DFT results

We ran rev-vdW-DF2 on the band of the O-H stretch of hydrogen-bonded OH bonded to two Al (2 modes per cell) at the reacting site before the step O-H* + HfCl4 → O-HfCl3* + HCl on hydroxylated α-Al2O3(0001), with 15.3 bridging OH per nm² (1.4 nm² cell) (remark: not checked against measurements) and found that its infrared intensity (per cell, field normal to the surface) is 0.4 km/mol.
When Ir4Si5 [P2_1/m] (structure optimized with r2SCAN, axes chosen so that c > a > b) is calculated with r2SCAN + Boltzmann transport with a constant mean free path (remark: not checked against measurements), the transverse orbital magnetoresistance Δρ/ρ (averaged over three axes, with field times mean free path at 100 T nm) is 1.2 %, the transverse orbital magnetoresistance Δρ/ρ (averaged over three axes, with field times mean free path at 1000 T nm) is 32 %, the longitudinal orbital magnetoresistance Δρ/ρ (averaged over three axes, with field times mean free path at 100 T nm) is 0.36 % and the longitudinal orbital magnetoresistance Δρ/ρ (averaged over three axes, with field times mean free path at 1000 T nm) is 9.3 %.
When w-GaN:Sc with Sc at 25% of cation sites (biaxially strained (+3%) (0001) film, single Ga36Sc12N48 SQS, coherent polarization reversal through the layered hexagonal phase) is calculated with r²SCAN (remark: the same calculation in r2SCAN+rVV10 missed its lab check; real films switch at far lower fields), the intrinsic coercive field from the path's steepest slope (forward) is 21.1 MV/cm and the intrinsic coercive field from the path's steepest slope (backward) is 21.0 MV/cm.
When the reaction Si-H* + HfCp2Me2 → Si-Hf(C5H5)2Me* + CH4 (HfCp2Me2 = bis(cyclopentadienyl)dimethylhafnium) on Si(100)-(2×1), with one H on each dimer atom (1.18 nm² cell, gas at 10 Pa) is calculated with transition-state theory on HSE06-D3(BJ)//r2SCAN+rVV10 (remark: r2SCAN+rVV10 missed its lab check on sticking probabilities), the log10 of the net rate per site in s⁻¹, ignoring competing reactions (150 °C) is -5.7, the log10 of the net rate per site in s⁻¹, ignoring competing reactions (250 °C) is -5.0, the log10 of the net rate per site in s⁻¹, ignoring competing reactions (350 °C) is -4.6 and the log10 of the net rate per site in s⁻¹, ignoring competing reactions (450 °C) is -4.2.
When the 4-formula-unit perovskite SrTiO3 cell containing 1 Zn and 2 Nb in place of Ti atoms (most stable configuration found, fully relaxed, P1 symmetry, pseudocubic a ≤ b ≤ c) is calculated with r2SCAN+rVV10 (remark: not checked against measurements), the lattice constant a is 3.957 Å, the lattice constant b is 3.976 Å, the lattice constant c is 3.985 Å, the volume per formula unit is 62.68 Å³, the mean bond angle at the anions that join octahedra is 164.6 degrees and the largest deviation of a cell angle from 90° is 0.2 degrees.
When the gas-phase dissociation Se(NHMe)2⁻ (in loosely held pieces) → Se(NHMe) + NHMe⁻ is calculated with ωB97M-V//ωB97X-D3(BJ) (remark: not checked against measurements; the ion is at best metastable), the dissociation energy at 0 K is 1.46 eV.
When (O2)_i in amorphous In–Ga–Zn–O (In:Ga:Zn = 2:1:1) (void-adjacent site where it sits as triplet O2 in charge state 0, one O not bonded to any metal, the other bonded to Zn at 2.49 Å) is calculated with r²SCAN (remark: a learned potential made the glass; not checked against measurements, and a related check on crystals missed; one site in one model; includes a lasting rearrangement of the glass), the transition level below conduction band (0/-2) is 0.37 eV.
We ran HSE06 on r2SCAN+rVV10 geometries on layered hexagonal (held flat) Al0.83Sc0.17N with In on 16.7% of the cation sites (stress-free, one quasi-random Al32Sc8In8N48 cell) (remark: not checked against measurements) and found that its energy relative to the wurtzite phase is 218.4 meV per formula unit.
When an additional N atom in a-W2N (mean of the supercells, without zero-point correction) is calculated with RPBE on rescaled r2SCAN geometries (remark: not checked against measurements; the glass itself settled at a site, which makes this unsure; the glass itself settled at a saddle, which makes this unsure; leaves out a cell with no converged saddle; exchange with the host's own atoms wasn't searched, and may be easier; for H in metallic glasses such barriers are mostly above the measured ones; a learned potential made the glass), the activation energy of diffusion is 2.40 eV.
We ran CCSD(T)//ωB97X-D3(BJ) on the gas-phase dissociative electron attachment e⁻ + Hacnac → acnac + H⁻ (parent molecule: 4-methylamino-3-penten-2-one, acnac: the neutral radical of the 4-methylamino-3-penten-2-onato ligand) (remark: not checked against measurements) and found that its thermochemical threshold energy at 0 K is 3.32 eV.
We ran r²SCAN on an O atom (bonded to 1 Ga and 3 Zn; 3.21 Å from the defect) at an O vacancy (charge 0; the missing O was bonded to 2 In, 1 Ga and 1 Zn; nearest metals Ga at 1.5 Å, Zn at 1.8 Å, In at 2.0 Å, In at 2.5 Å and Zn at 3.3 Å) in InGaZnO4 (amorphous, quench rate = 3 K/ps) (remark: not checked against measurements; a learned potential made the glass; with the core hole its sign may differ) and found that its initial-state O 1s binding-energy shift (relative to its element's mean in the defect-free film) is 0.16 eV and its initial-state O 1s binding-energy shift (relative to the same atom without the defect) is -0.02 eV.
We ran DD-r2SCAN on W_{i} in alpha-gallium mononitride (spin-polarized, total moment 1 μB at charge state +3 and 2 μB at charge state +2, not the lowest-energy structure but a metastable one at charge state +2) (remark: from an extrapolated curve; such barriers missed their lab check, and real ones can be far lower) and found that its classical capture barrier from the configuration-coordinate curves (electron capture at charge +3) is 0.43 eV and its classical capture barrier from the configuration-coordinate curves (hole capture at charge +2) is 0.88 eV.
We ran r2SCAN-D4//ωB97X-D3(BJ) on the process e⁻ + Ge(SiH3)2 → Ge(SiH3) + SiH3⁻ (dissociative attachment, gas phase) (remark: not checked against measurements) and found that its thermochemical threshold energy at 0 K is 1.10 eV.
When Sn substituting for P at the (110) antiphase boundary in indium monophosphide [F-43m] (after a lateral shift from the ideal structure, charge state -1) is calculated with PBEsol on r2SCAN geometries (remark: not checked against measurements; the reference site may not be converged), the segregation energy (on the site nearest the fault plane, negative if bound) is -0.509 eV.
We ran RPBE//rev-vdW-DF2 on the reaction SiHI2* → SiI2* + H* on Si-terminated CoSi2(111) (remark: not checked against measurements) and found that its reaction energy (each species adsorbed separately) is -0.26 eV.
We ran r2SCAN+rVV10//rev-vdW-DF2 on cyclo[CH(O)CHCHCHCH]* → CHCHCHCHCHO* on Ru(0001) (remark: the same calculation in rev-vdW-DF2 missed its lab check) and found that its activation barrier from the adsorbed reactant is 0.62 eV.
When the gas-phase oxidative addition CuCl + CH3OH → CuH(CH3O)Cl is calculated with transition-state theory with Eckart tunneling on ωB97M-V//ωB97X-D3(BJ) (remark: this method missed its lab check on rates; needs a change of spin, so may be far slower; may be far slower at low pressure; the pair may be trapped as a complex; a path in another spin may be far faster), the log10 of the reaction probability per collision (100 °C, triplet path, high-pressure limit) is -41.9, the log10 of the reaction probability per collision (200 °C, triplet path, high-pressure limit) is -33.8, the log10 of the reaction probability per collision (300 °C, triplet path, high-pressure limit) is -28.5 and the log10 of the reaction probability per collision (400 °C, triplet path, high-pressure limit) is -24.7.
When Co on Ge's site at the 30° Shockley partial in Ge [Fd-3m] (Burgers vector 1/6⟨112⟩, line along ⟨110⟩, glide plane (111), core structure: glide set, with its core atoms paired along the line, one defect per 16.1 Å of line) is calculated with dielectric-dependent r2SCAN hybrid on r2SCAN geometries (remark: the same calculation in r2SCAN missed its lab check in Si; an electronic state is unsure), the binding energy to the dislocation (positive if they attract, Fermi level at mid-gap, charge -1 at the core and -2 in the bulk) is 0.66 eV.
We ran r2SCAN-D4/SMD//B3LYP-D4 with no outer waters on the aqueous equilibrium [Ni(H2O)6]²⁺ + C3H3NS ⇌ [Ni(C3H3NS)(H2O)5]²⁺ + H2O (ligand, in any protonation state: thiazole) (remark: the same calculation in ωB97M-V/SMD missed its lab check; the method's mean absolute error on like measurements is 8.8 log units) and found that its log10 of the binding constant at 25 °C is 2.6.
We ran r2SCAN+rVV10//rev-vdW-DF2 on C2H4(ads) → 2 CH2(ads) on Mo3Si(110) with Si termination (remark: the same calculation in rev-vdW-DF2 missed its lab check) and found that its activation barrier from the adsorbed reactant is 0.95 eV and its energy of the transition state relative to the gas-phase reactant is 0.08 eV.
We ran r2SCAN+rVV10//rev-vdW-DF2 on the reaction CH3C(CH)O* → CH3C(C)O* + H* on Rh(111) (remark: not checked against measurements; the slab's lower magnetic state isn't used) and found that its reaction energy (each species adsorbed separately) is -0.08 eV.
When the band of the bend of NH bonded to two Si (mixed with the Si-N stretch of NH2 bonded to Si; the 3rd highest in wavenumber of 3 such; one mode per cell) at the reacting site after the step N-H* + SiMe2(NMe2)2 → N-SiMe2(NMe2)* + HNMe2 on β-Si3N4(0001) (NH2: 6.0 nm⁻², NH: 6.0 nm⁻²) (1.5 nm² surface cell) is calculated with r2SCAN+rVV10 (remark: such values missed their lab check in r2SCAN+rVV10; the product may have lower forms), the harmonic wavenumber is 861 cm-1.
When Ga on Hf's site next to interstitial H in HfZrO4 [Pc] (polar orthorhombic phase, Hf and Zr in alternate (001) planes, charge -2, C1 symmetry, local vibrational mode: the 3rd highest of 3) is calculated with r²SCAN (remark: the structure may be metastable in r2SCAN), the isotope shift of the harmonic wavenumber (D in place of the defect's H) is -277.6 cm-1 and the harmonic H/D wavenumber ratio (D in place of the defect's H) is 1.330.
When a Zr atom (bonded to 5 O at 2.05 to 2.42 Å; 2.4 Å from the defect's centre; 2.0 Å into the amorphous ZrO2 from the interface) at an O vacancy (charge +1; spin moment 1 μB; 3.1 Å into the amorphous ZrO2 from the interface) in a stack of amorphous Al2O3 with an amorphous ZrO2 overlayer is calculated with HSE06 ΔSCF (remark: atoms' shifts narrowly missed their lab check; one small model of the interface; the mean of any spin-split line; includes a wider rearrangement of the stack), the core-level Zr 3d binding-energy shift (relative to the mean line inside the amorphous ZrO2 without the defect) is -0.76 eV.